{"compound": "filled skutterudite Ge12NdPt4", "method": "DFT (r2SCAN)", "real dielectric function ε1(633 nm)": 2.2, "absorptive part ε2 of the complex permittivity for 633 nm light": 16}